First-principles data

According to PBEsol on HSE06 geometries, the Zr$_\text{Hf}$–Si$_\text{Hf}$ pair in m-hafnium dioxide (charge +1, spin 1/2, about C1 symmetry, nucleus: O with 1 Si at 1.78 Å, 1 Hf at 2.39 Å and 1 Zr at 2.52 Å, 2.18 Å from the atom with the most spin) has a ¹⁷O hyperfine coupling (A$_{xx}$ + A$_{yy}$ + A$_{zz}$)/3 of -39.8 MHz, a ¹⁷O anisotropic HFCC A$_{aniso}$ (A∥ = A$_{iso}$ + 2A_aniso) of -63.6 MHz, an electric quadrupole interaction constant eQV_zz/h of O-17 of 6.54 MHz and a Voronoi atomic spin population ρ of 0.409 electrons.